We ran optB86b-vdW on r2SCAN geometries on the point defect Cu_i in Mo2 N1 [No. 141] (remark: not checked against measurements; the host's order may not be its lowest; the perfect host can distort, which makes this less sure; a lower, rearranged form of the interstitial may be missing) and found that its solution energy (against bulk Cu) is 2.73 eV.

When the point defect He_i in Al2 Cu1 [No. 140] (most stable site, He next to 2 Al, host Al displaced off the lattice sites, He taken from He gas) is calculated with PBEsol on rescaled r2SCAN geometries (remark: not checked against measurements), the solution energy (without zero-point energy) is 2.22 eV and the solution energy (with zero-point energy from r2SCAN) is 2.29 eV.

When the point defect Co_Nb in N3 Nb4 [No. 139] (lowest of the nonequivalent sites, elemental-reference or zero-vacancy-energy bounds for the rich limits, equilibrium with other compounds disregarded) is calculated with r2SCAN (remark: not checked against measurements), the solution energy (Nb-rich, Co from bulk Co) is 2.03 eV and the solution energy (N-rich, Co from bulk Co) is 0.40 eV.

We ran RPBE on rescaled r2SCAN geometries on O trapped at a vacancy of Ta in N1 Ta2 [No. 162] (O adjacent to 5 Ta and 2 N, including the cost of creating the Ta vacancy, relative to gas-phase O2 and pure tantalum) (remark: not checked against measurements) and found that its solution energy (without zero-point energy) is -0.39 eV and its solution energy (with zero-point energy from r2SCAN) is -0.35 eV.

When one Kr atom in amorphous SiOCN with 11% H (modelled as Si40O40N18C10H14) (at one cell's lowest site, centred 2.85 Å from the nearest atom of the undisturbed glass, closest contact Kr to H 2.85 Å) is calculated with r2SCAN+rVV10 (remark: not checked against measurements; the glass is a bond-switching model), the solution energy (from the free gas, negative if bound) is -0.28 eV and the zero-point correction to the solution energy is 0.01 eV.

We ran RPBE on r2SCAN geometries on the point defect Cu_i in W [No. 223] (remark: not checked against measurements) and found that its solution energy (against bulk Cu) is 5.79 eV.

When I trapped at a vacancy of N in TiN [Fm-3m] (I next to 6 Ti and 12 N, including the vacancy's formation, I taken from I2 gas, removed N referred to the pure element) is calculated with r2SCAN+rVV10 on rescaled r2SCAN geometries (remark: not checked against measurements; the small cell strains the trapped impurity, raising its energy), the solution energy (without zero-point energy) is 11.53 eV and the solution energy (with zero-point energy from r2SCAN) is 11.57 eV.

We ran DD-PBE0 on r2SCAN geometries on an interstitial Cu atom in low-density a-SiO2 (-1 charge state, Fermi level at the middle of the gap, averaged over supercells using the most stable site in each) (remark: not checked against measurements; the glass is a bond-switching model) and found that its solution energy (against a free Cu atom) is 2.57 eV.